DFT results

## 4H-SiC, S_C–S_C center, 4H polytype, charge +1, spin 1/2, on the hexagonal site of C and the quasi-cubic site of C, about Cs symmetry, nucleus: C with 4 Si at 1.84 to 1.89 Å, 1.86 Å from the atom with the most spin, mean of 2 alike
HSE06 results
smallest-magnitude principal value of the ¹³C hyperfine tensor: 24.6 MHz
A(¹³C) principal value (second largest in magnitude): 25.0 MHz
A(¹³C) principal value (largest in magnitude): 29.1 MHz
core spin-polarisation contribution to the ¹³C Fermi contact term: 0.04 MHz